First-principles data

| Compound | Symmetry | System | Functional | Remark | Result |
|---|---|---|---|---|---|
| SrMnWO6 | P312 | - | ωB97X | - | computed bandgap energy 8.84 eV |
| S (sulfur) | P3$_2$21 | +4.5% biaxial strain in the (11-20) plane | LDA | doubtful | conduction-band effective mass 0.59 m₀ |